Simulation summary

According to SevenNet-l3i5 (machine-learned potential), Ag₂Co₂MnMg [P2₁/m, monoclinic] has a volume of 14.6 Å³/atom.
According to GGA-PBEsol, zinc-blende MnN [F4̄3m, cubic] (remark: without LO-TO splitting) has a highest-frequency Γ mode without LO–TO splitting of 515 cm^-1.
According to PET-OMat-S (machine-learned potential), SnPd₃ [Pm3̄m, cubic] (on the lattice of Ti3Sn) has a polycrystalline longitudinal elastic wave velocity v_l of 3.694 km/s, a polycrystalline transverse sound velocity of 1.967 km/s and a Debye temperature from elastic constants of 249.8 K.
According to GGA-PBE, CrMoO₄ [Cmmm, orthorhombic] has a length of lattice vector a of 6.544 Å.